AlClI on Al-terminated gamma-TiAl(110) was studied in r²SCAN+rVV10//rev-vdW-DF2 (remark: the same calculation in rev-vdW-DF2 missed its lab check; the slab's lower magnetic state isn't used), where its E$_{form}$ using solid Al and HCl, HI and H$_2$ gases as references equals -3.74 eV.

a pair of neutral F and Mg atoms in vacuum (spin treatment: unrestricted, state: lowest found) was studied in scalar-relativistic r²SCAN, where its mean-square total spin ⟨S²⟩ at a distance of 0.9 Å equals 0.76, its mean-square total spin ⟨S²⟩ at a distance of 1 Å equals 0.75, its mean-square total spin ⟨S²⟩ at a distance of 1.1 Å equals 0.75, its mean-square total spin ⟨S²⟩ at a distance of 1.2 Å equals 0.75, its mean-square total spin ⟨S²⟩ at a distance of 1.3 Å equals 0.75 and its mean-square total spin ⟨S²⟩ at a distance of 1.4 Å equals 0.75.

Within LAK on r²SCAN geometries, a Zn atom (bonded to 4 O; 3.29 Å from the defect) at interstitial H (charge -1; as a hydroxyl; nearest metals Zn at 2.6 Å, Ga at 2.6 Å, In at 2.8 Å, Ga at 2.9 Å and Zn at 3.3 Å) in a-InGaZnO (In:Ga:Zn = 3:2:1) (remark: such values missed their lab check; a learned potential made the glass; metals trap two of the electrons, and in HSE06 such forms are almost never as stable as charge +1; includes a lasting rearrangement of the glass) is found to have a ⁶⁷Zn quadrupolar coupling constant C_Q of 23.7 MHz.

wurtzite Al$_{0.67}$Sc$_{0.33}$N with 8.33% Ga on the cation sublattice ((0001) film, ε$_{xx}$ = ε$_{yy}$ = -3%, single SQS cell (Al$_{28}$Sc$_{16}$Ga$_4$N$_{48}$), single ferroelectric domain) was studied in DFT-r2SCAN (remark: not checked against measurements), where its second-order elastic constant C11 equals 335 GPa, its second-order elastic constant C12 equals 168 GPa, its second-order elastic constant C13 equals 136 GPa, its second-order elastic constant C33 equals 298 GPa and its second-order elastic constant C44 equals 76 GPa.

The mean line of the regular O atoms 3 to 5.5 Å from the metal in the amorphous Ta2O5 in a stack of a-Ta$_2$O$_5$ between two TiN(001) contacts (5.2 extra O/nm²) was studied in r²SCAN ΔSCF (remark: one small model of the interface; the oxide's binding energies are probably too high), where its binding energy of the oxygen 1s core level from the Fermi energy, calibrated using one experimental line equals 530.40 eV.

H$_2$O + GeF(OH)$_2$(SiH$_3$) → GeF(OH)$_3$ + SiH$_4$ (in water) (1 molar in pure water, molecules treated as undissociated, explicit solvent omitted) was studied in PBE0-D3(BJ)/SMD//B3LYP-D4 (remark: checked against only a few measurements), where its free energy of reaction ΔG$_r$ (T = 25 °C) equals -9.7 kJ/mol.

Within TASK, defect complex of an oxygen vacancy and an added fluorine atom near the a-HfO$_2$/a-SiO$_2$ heterointerface (0.3 Å from interface 1 on the amorphous HfO$_2$ side) (remark: one site in one model; shallow levels aren't counted; its depth differs with its charge) is found to have a preferred charge state for a Fermi level at the valence band top of amorphous HfO$_2$ of 1 e and a q at E$_F$ = E$_{CBM}$ of amorphous HfO$_2$ of -1 e.

Within r²SCAN + defect scattering theory, a substitutional Rh dopant in Cu (copper) (space group Fm-3m, #225) is found to have a residual resistivity per atomic percent in the dilute limit of 3.49 μΩ cm per at.%.